DFT results

Formula & Symmetry & Functional & Result \\
\hline
orthorhombic Ga₃PtLa & Fmm2 & PET-OMAD-S (machine-learned potential) & V/N 19.5 Å3/atom \\
tetragonal InIr₂Hf & P4/mmm & PBEsol & θD from elastic constants 300.8 K \\